Compound, Symmetry, Functional, Formation energy [eV/atom]
Mg3Al2O6, R3m, RPA@r²SCAN, -3.09